Calculations on Cd5ZnSSe5 [R3] with WC yield an average volume per atom of 26.3 Å³ per atom.